First-principles data

Calculations on the etch step (*O)2SiF2 + H2O(g) → (*O)SiF2(OH) + *OH (H2O breaking the Si-O back bond; once the site has reacted with 1 HF) on α-SiO2 (quartz) (10-10) with 7.6 vicinal Si–OH per nm² (supercell cross-section 1.31 nm²) with HSE06-D3(BJ)//r2SCAN+rVV10 (remark: r2SCAN+rVV10 missed its lab check on barriers; a higher saddle may lie on the way) yield an activation barrier (from the adsorbed state) of 1.34 eV, a transition-state energy (relative to the separated reactants) of 0.67 eV and a reverse barrier of 1.02 eV.
Calculations on the reaction Sb(CH3)3(g) → Sb(CH3)2* + CH3* (dissociative adsorption; Sb(CH3)2 goes to the Sb atom and CH3 to the Al atom) at two bonded surface atoms (bare Al and bare Sb) on clean AlSb(110) surface (periodic surface cell, 1.61 nm²) with RPBE//r2SCAN+rVV10 (remark: r2SCAN+rVV10 missed its lab check on barriers; a higher saddle may lie on the way) yield an activation barrier (from the adsorbed state) of 1.60 eV, a transition-state energy (relative to the separated reactants) of 1.28 eV and a reverse barrier of 1.94 eV.